Simulation summary

aqueous conversion of [Ti(C6H4O2)2(OH)(H2O)]⁻ (distorted octahedral, singlet, ligand bound by 4 phenolic O) to [Ti(C6H4O2)2(OH)]⁻ (square pyramidal, singlet, ligand bound by 4 phenolic O), balanced by liquid water; ligand, in any protonation state: catecholate; LC-ωPBE-D3(BJ)/SMD//B3LYP-D4 with no outer waters (remark: not checked against measurements); Gibbs energy change under standard-state conditions at 25 °C -4.0 kJ mol⁻¹